With HISS, we obtain for TaVSn2Se8 (P-1) a magnetization M of 0.2 Bohr magnetons per atom.

With mBJ, we obtain for CaB4O7 (Cmcm) ((001) in-plane biaxial strain of +1.2%) an electron effective mass of 1.77 m₀.